First-principles data

## HCO adsorbate on Rh(211) predosed with 1.7 hfac per square nanometre, 1.78 nm² cell, hfac: hexafluoroacetylacetonate
rev-vdW-DF2 results
remark: the layer has a lower arrangement that the search missed; the search may have missed a lower arrangement of the layer
shortest bond from adsorbate C to surface Rh: 1.92 Å
shortest bond from adsorbate O to surface Rh: 2.12 Å
C-H bond length within the adsorbate: 1.11 Å
C-O bond length within the adsorbate: 1.25 Å